First-principles data

Task: estimate the HSE06+rVV10 on r²SCAN+rVV10 geometries result for a single In atom on unsupported monolayer hexagonal BN with a six-atom ring hole passivated by 6 H, one per rim atom (remark: not checked against measurements).
Answer: energy barrier for passing through the monolayer from the landing site 1.54 eV

Task: estimate the RPBE on r²SCAN+rVV10 geometries result for a single Y atom on freestanding graphene containing a 21.8° tilt grain boundary composed of 5-7 rings (remark: not checked against measurements).
Answer: energy barrier for passing through the monolayer from the landing site 6.09 eV

Q: What does HSE06-D3(BJ) on r²SCAN+rVV10 geometries give for one Si atom on free-standing graphene with a divacancy (remark: r2SCAN+rVV10 missed the one such barrier measured; a trap on the path costs more to leave; only between two bound sites, not for getting free; partly strain, at r2SCAN+rVV10's lattice constant)?
A: The energy barrier for passing through the sheet from the landing site is 0.40 eV.

Q: What does rev-vdW-DF2 on r²SCAN+rVV10 geometries give for one Zr atom on suspended single-layer 1H-WS$_2$ with two vertically aligned S vacancies, one per face (remark: not checked against measurements)?
A: The energy barrier for passing through the monolayer from the landing site is 4.94 eV.

Q: What does r²SCAN+rVV10 give for one cobalt atom on a free-standing graphene sheet with a four-atom vacancy (a carbon atom and its three bonded neighbours removed) (remark: not checked against measurements; the atom falls into the opening, which then holds it; a hop in from further out wasn't calculated; leaving the opening costs more)?
A: The energy barrier for passing through the monolayer from the landing site is 0.00 eV.

Q: What does RPBE on r²SCAN+rVV10 geometries give for one Mg atom on a free-standing pristine ZrS$_2$ monolayer with the octahedral 1T structure (remark: not checked against measurements; may not be converged)?
A: The energy barrier for passing through the monolayer from the landing site is 3.13 eV.

Task: estimate the HSE06+rVV10 on r²SCAN+rVV10 geometries result for an isolated Re adatom on free-standing graphene containing a Stone-Wales defect (remark: not checked against measurements).
Answer: energy barrier for passing through the monolayer from the landing site 3.25 eV

Q: What does rev-vdW-DF2 on r²SCAN+rVV10 geometries give for one zirconium atom on free-standing graphene with a double vacancy whose 4 edge atoms are replaced by nitrogen (remark: not checked against measurements; leaving the opening costs more)?
A: The energy barrier for passing through the monolayer from the landing site is 1.39 eV.